Simulation summary

We ran DFT-HSE06 on zinc-blende SnSi and found that its calculated direct band gap is 1.32 eV and its ρ is 4.49 g/cc.